DFT results

PBEsol gives the band of the rock of CH3 bonded to Si (mixed with the antisymmetric Si-C stretch of CH3 bonded to Si; the 3rd highest in wavenumber of 3 such; one mode per cell) at the reacting site after the step O-H* + HfCl4 → O-HfCl3* + HCl on α-cristobalite SiO$_2$(101) surface with 2.4 trimethylsiloxy and 2.4 OH groups per nm² (slab model with a cell area of 1.6 nm²) (remark: not checked against measurements; one of several forms of this termination; the product may have lower forms; rough, from few k-points) a per-cell infrared absorption intensity summed over x and y in the surface plane of 8.4 km/mol.
PW6B95-D3(BJ)//ωB97X-D3(BJ) gives the gas-phase abstraction pathway from Zn(CH$_3$)$_2$ + NH$_2$ to Zn(CH$_2$)(CH$_3$) + NH$_3$ (remark: the same calculation in ωB97M-V missed its lab check on activation energies) an activation enthalpy at 298 K relative to the separated reactants on the doublet surface of 22.9 kJ/mol.
HSE06 gives O interstitial near the amorphous HfO$_2$/amorphous Al$_2$O$_3$ interface (amorphous Al$_2$O$_3$ side of interface 1, depth 1.9 Å, bound to 1 Al and 2 Hf in the +2 charge state, 2 Al and 1 Hf in the -2 state) (remark: one site in one model; the defect moves or rebonds away from this site; not converged with the cell's size; its depth differs with its charge; this method missed its lab check) a 0/-2 CTL referenced to the VBM of amorphous HfO$_2$ of 2.51 eV, a thermodynamic transition level (0/-2), energy below the conduction band minimum of amorphous HfO$_2$ of 3.04 eV, a 0/-2 CTL referenced to the VBM of amorphous Al$_2$O$_3$ of 2.60 eV and a thermodynamic transition level (0/-2), energy below the conduction band minimum of amorphous Al$_2$O$_3$ of 2.84 eV.
RPBE on r2SCAN geometries gives Cd$_\text{Ni}$ in nickel monoaluminide (space group Pm$\bar{3}$m) (chemical potentials bounded by the elemental phases or spontaneous vacancy formation, competing compounds not considered) (remark: not checked against measurements) a dissolution energy of Cd from bulk Cd (Ni-rich) of 2.65 eV and a dissolution energy of Cd from bulk Cd (Al-rich) of 1.61 eV.
r2SCAN+rVV10 gives a single N adatom on bare GaAs(110) (remark: not checked against measurements; the adatom is metastable, as it's lower once it enters or rearranges the surface) an adsorption energy relative to the free atom (negative = bound) of -2.642 eV.
PBEsol on HSE06 geometries gives Sn$_\text{La}$ in hexagonal lanthanum(III) oxide (charge -2, spin 1/2, about C1 symmetry, nucleus: La with 7 O at 2.34 to 3.05 Å, 3.67 Å from the atom with the most spin) (remark: this charge is never the stable one) a net spin within the atom's Voronoi cell of 0.056 electrons.
RPBE//r2SCAN+rVV10 gives the etch step (*Ge)2GeF2 + Cl2(g) → (*Ge)GeClF2 + *GeCl (Cl2 breaking the Ge-Ge back bond; once the site has reacted with 1 F2) on F-terminated Ge(111) with one F per top-layer Ge atom (in-plane supercell area: 1.25 nm2) (remark: r2SCAN+rVV10 missed its lab check on barriers; a lower path may exist; an adsorbed atom starts beneath the surface; other bonds change too) a reverse activation energy of 1.77 eV.
r2SCAN+rVV10 gives zinc blende ZnS doped with 41.7% Cd on the cation sites (fully relaxed, single Zn$_{28}$Cd$_{20}$S$_{48}$ SQS) an average Bader charge of Zn of 0.97 e, an average Bader charge of Cd of 0.93 e and an average Bader charge of S of -0.95 e.
optB88-vdW//rev-vdW-DF2 gives the reaction SiH3CH3* → CH3* + SiH3* on Si-terminated IrSi(011) (axes b < a < c) precovered with 8.9 CH3 per nm² (1.57 nm² cell) (remark: the same calculation in rev-vdW-DF2 missed its lab check on clean surfaces' barriers; the layer has a lower arrangement that the search missed; the barrier may be too high, as the path starts above the reactants' lowest state; counts from the reactant's rearranged layer; the top may be too high, as its layer is in a higher form than the reactant's; the barrier may be too low, as DFT didn't follow the whole path) an activation energy of the reverse reaction from the separately adsorbed products of 2.47 eV and a transition-state energy relative to the gas-phase reactant of 2.66 eV.
r2SCAN gives Al substitution for Si at the Si-terminated NiSi$_2$(111) ∥ N-terminated TiN(111) CSL interface (on the most strongly compressed Si site, 0.88 nm²/solute, 7:12 matched surface cells, rotated 10.9°, TiN strained by -2.8%/-2.8%) (remark: not checked against measurements; an idealized interface, with no sites tried inside the TiN) a segregation energy E$_{seg}$ (zero: solute substituting in bulk NiSi$_2$, negative: bound) of 0.33 eV.
PBEsol on r2SCAN geometries gives Li-for-Cu substitution in amorphous Cu$_{50}$Ta$_{50}$ (averaged over sites) (remark: the same calculation in r2SCAN missed its lab check; a learned potential made the glass; only 1 site gave a value; sites were chosen for an easy hop of the host's atom) an excess activation energy of vacancy-mediated hopping over Cu's own (hop barrier difference less vacancy binding) of -0.38 eV.
LAK ΔSCF on r2SCAN geometries predicts that a Ti atom (bonded to 6 N at 1.77 to 2.41 Å; bonded to the added N; in the electrode's outer plane) at N on O's site (1.9 Å into the amorphous Al2O3 from the electrode's outer plane) in a stack of amorphous Al2O3 between TiN(001) electrodes with 5.2 more O per nm² (remark: atoms' shifts narrowly missed their lab check; one small model of the interface; the stack has a lower, rebuilt form) has a Ti 2p3/2 BE (vs. E$_F$, calibrated to one measured line) of 455.30 eV and a Ti 2p core-electron binding energy (CEBE) minus its mean inside the electrode without the defect of 0.39 eV.
r2SCAN-D4//ωB97X-D3(BJ) predicts that the reactant complex of the gas-phase protolysis TaF5 + CH3SH → Ta(CH3S)F4 + HF (singlet) (remark: not checked against measurements) has a 298 K enthalpy referenced to the isolated reactants of -78.9 kJ/mol.
HSE06 on r2SCAN geometries predicts that an O atom (bonded to 3 Ga; 3.64 Å from the defect) at interstitial H (charge -1; as H on metal; nearest metals Ga at 1.7 Å, Ga at 1.8 Å, Ga at 2.6 Å, Ga at 2.9 Å and Ga at 3.2 Å) in am-Ga$_2$O$_3$ (remark: such values missed their lab check; a learned potential made the glass; usually not the lowest form at this charge) has a ¹⁷O NMR quadrupolar coupling parameter C_Q of 3.46 MHz.
r2SCAN+rVV10 predicts that the band of the rock of CH3 bonded to Si (the 3rd highest in wavenumber of 3 such; one mode per cell) at the reacting site after the step Si-H* + SiMe3(NMe2) → Si-SiMe3* + HNMe2 on Si$_{0.5}$Ge$_{0.5}$(100)-(2×1) at 1 ML H coverage (one H on each dimer atom) (slab model with a cell area of 1.2 nm²) (remark: not checked against measurements; one random arrangement of the alloy; the product may have lower forms) has an IR intensity per cell with the field normal to the surface of 0.0 km/mol.
rev-vdW-DF2 predicts that Si$_2$H$_6$ on Mo(321) in the presence of preadsorbed acac (1.8 ligands/nm²) (1.67 nm² cell, acac: acetylacetonate) (remark: this method missed its lab check on clean surfaces; an adsorbed state may be short-lived; only a state on top of the layer, and a chemisorbed one may have been missed; it may split as it lands; the layer has a lower arrangement that the search missed) has a binding energy to the surface (negative if bound) of -0.40 eV.
DD-RSH-CAM predicts that interstitial Ag in 3R-MoS2 (space group R3m) (remark: a lower state may be missing; this method missed its lab check) has a maximum stable charge state of 1 e and a lower limit of the stable charge states of 0.00 e.
HSE06 predicts that F$_\text{O}$ in inverse spinel dizinc stannate (space group P4$_1$22) (Wyckoff site 8d, coordinated by 3 Zn and 1 Sn at an average distance of 2.04 Å) (remark: this method missed its lab check) has a maximum stable charge state of 1 e and a lower limit of the stable charge states of 0.00 e.
PW6B95-D3(BJ)//ωB97X-D3(BJ) gives the gas-phase protolysis Si(CH3)3(OCH3) + CH3OH → Si(CH3)2(OCH3)2 + CH4 (remark: the same calculation in ωB97M-V missed its lab check on activation energies) an enthalpy of the singlet transition state relative to the separated reactants at 298 K of 160.9 kJ/mol.
HSE06 gives a C dangling bond (backed by three Si, a C adatom over a second-layer C) with added F near the interface of SiO2 on the polar faces of 4H-SiC (model 2) (d = 0.4 Å into a-SiO$_2$ from interface 1, 4H-SiC(0001) Si face / a-SiO$_2$) (remark: one site in one model; the site was built around H, so may be tight; a lower structure may be missing; not checked against measurements) a dissociation energy to interstitial F 7.2 Å inside the 4H-SiC, Fermi level at the top of the 4H-SiC valence band of 2.32 eV, an energy gained by moving F from an interstitial site 7.2 Å into 4H-SiC to the bound site, E$_F$ at the gap centre of 4H-SiC of 4.18 eV and an E$_b$ (positive = bound) vs. F_i at 7.2 Å depth in 4H-SiC, E$_F$ = E$_{CBM}$ of 4H-SiC of 3.57 eV.
ωB97M-V/SMD//B3LYP-D4 with no outer waters predicts that the [WOF$_5$]²⁻ dianion in the aqueous phase (octahedral, S = 1/2) has a HOMO energy of -7.112 eV, a lowest virtual orbital energy ε$_L$ (possibly a diffuse state) of 1.133 eV, a continuum solvation free energy ΔG$_{solv}$ of -836.4 kJ/mol and a dipole moment relative to the centre of mass of 0.99 D.
ωB97M-V/C-PCM//B3LYP-D4 predicts that the aqueous-phase reaction between HOCl and SiH$_2$(OH)(SbH$_2$) forming HCl and SiH$_2$(OH)(OSbH$_2$) (pure water as a continuum only, non-dissociated solutes at 1 mol/L) (remark: checked against only a few measurements) has a ΔG at 25 °C of -333.2 kJ/mol.
r2SCAN predicts that a Zn atom (bonded to 4 O; 3.23 Å from the defect) at interstitial H (charge -1; as a hydroxyl; nearest metals Ga at 2.5 Å, In at 2.7 Å, Ga at 2.9 Å, In at 2.9 Å and Ga at 3.1 Å) in amorphous In-Ga-Zn oxide (In:Ga:Zn = 2:3:1) (remark: such values missed their lab check; a learned potential made the glass; metals trap two of the electrons, and in HSE06 such forms are almost never as stable as charge +1) has a ⁶⁷Zn quadrupole coupling constant (C_Q) of 19.0 MHz and a quadrupole asymmetry parameter η of 0.13.
TASK on r2SCAN+rVV10 geometries predicts that 2H-MoS$_2$ (P63/mmc) doped on the S site to Se/(Se + S) = 6.25% (2.3×10²¹ cm⁻³) (bulk layered structure, periodically repeated neutral impurities, r2SCAN+rVV10 lattice of the pure host, spin-orbit coupling not included) (remark: not checked against measurements; the band edge that is followed isn't the host's outermost in this method) has a computed bandgap of the undoped material of 1.225 eV.